α-cristobalite SiO2(101) with 4.9 single silanols per nm², band of the Hf-N stretch of N bonded to two C and Hf (mixed with the skeletal bend at N bonded to two C and Hf; symmetric N-C stretch of CH3 bonded to N; one mode per cell) at the reacting site before the step O-Hf(C5H5)(NMe2)(OH)* + H2O → O-Hf(C5H5)(OH)2* + HNMe2 (earlier: HfCp(NMe2)3 binds at O-H and loses NMe2 as HNMe2, then H2O replaces the grafted group's NMe2 with OH, releasing HNMe2), 1.6 nm² cell | DFT (PBEsol) (remark: not checked against measurements) | infrared intensity per cell for polarization perpendicular to the surface: 7.8 km/mol
amorphous InGaZnO4 with 6.9 OH per nm², band of the O-H stretch of weakly hydrogen-bonded OH bonded to Ga (one mode per cell) at the reacting site before the step O-H* + SiMe3(NMe2) → O-SiMe3* + HNMe2, 1.2 nm² cell | r2SCAN+rVV10 (remark: not checked against measurements; one small patch, and a learned potential made the glass) | infrared intensity per cell for polarization perpendicular to the surface: 1.0 km/mol